r²SCAN-D4//ωB97X-D3(BJ) run on gaseous NiBr2, name: nickel dibromide (remark: not checked against measurements; a ground state's spin is unsure; an electronic state is unsure) finished: adiabatic ionization energy (the cation is rearranged) = 10.58 eV
CCSD(T)//ωB97X-D3(BJ) run on gaseous FeO(OH), name: hydroxooxoiron (remark: not checked against measurements; a ground state's spin is unsure; spin-contaminated) finished: adiabatic ionization energy = 9.68 eV
r²SCAN-D4//ωB97X-D3(BJ) run on gaseous Mn(CO)5, name: pentacarbonylmanganese finished: adiabatic ionization energy = 7.91 eV
r²SCAN-D4//ωB97X-D3(BJ) run on gaseous GeH2Cl2, name: dichlorogermane (remark: not checked against measurements) finished: adiabatic ionization energy = 10.70 eV, adiabatic electron affinity = 1.11 eV, anion vertical detachment energy = 3.01 eV
r²SCAN-D4//ωB97X-D3(BJ) run on gaseous S(O)H2, name: dihydridooxosulfur (remark: not checked against measurements) finished: adiabatic ionization energy = 9.88 eV, adiabatic electron affinity (the anion is in loosely held pieces) = 0.88 eV, anion vertical detachment energy (the anion is in loosely held pieces) = 3.15 eV
B2GP-PLYP-D3(BJ)//ωB97X-D3(BJ) run on gaseous Zn(OSiH3), name: (siloxo)zinc (remark: not checked against measurements; the ion is at best metastable) finished: adiabatic ionization energy = 8.72 eV
PBE0-D3(BJ)//ωB97X-D3(BJ) run on gaseous MoCp2Me, name: bis(cyclopentadienyl)(methyl)molybdenum (remark: not checked against measurements; a ground state's spin is unsure) finished: adiabatic ionization energy = 5.76 eV
ωB97M-V//ωB97X-D3(BJ) run on gaseous AlEt2, name: diethylaluminium finished: adiabatic ionization energy = 5.90 eV
B2GP-PLYP-D3(BJ)//ωB97X-D3(BJ) run on gaseous InH(NH2), name: amidohydridoindium (remark: not checked against measurements; a structure keeps a stray imaginary mode) finished: adiabatic ionization energy = 6.61 eV, adiabatic electron affinity = 1.51 eV, anion vertical detachment energy = 1.78 eV
ωB97M-V//ωB97X-D3(BJ) run on gaseous WO2(OEt), name: ethoxodioxotungsten (remark: not checked against measurements) finished: adiabatic ionization energy = 8.74 eV
ωB97M-V//ωB97X-D3(BJ) run on gaseous SnPhCl2, name: dichloro(phenyl)tin (remark: not checked against measurements) finished: adiabatic ionization energy = 7.42 eV
r²SCAN-D4//ωB97X-D3(BJ) run on gaseous SF3Br, name: bromotrifluorosulfur finished: adiabatic ionization energy = 9.85 eV